r2SCAN ΔSCF on r2SCAN+rVV10 geometries gives a surface Hf atom (bonded to 3 O and 4 F, and to O of the adsorbate; 2.1 Å below the adsorbate-free surface's top heavy atom) beside intact adsorbed EtCOOH on fluorinated monoclinic HfO2(-111), with 18.3 F per nm² (coverage 0.76 per nm²) (remark: its lab check passed, but had no case like this; the surface is metastable, as it has a lower form; its calibration, in a metal, may not carry over; a bond of the surface opens; less sure for a transition metal in a compound) a Hf 4f7/2 binding energy (referenced to the vacuum level of the adsorbate-free surface, calibrated to one measured line) of 24.87 eV.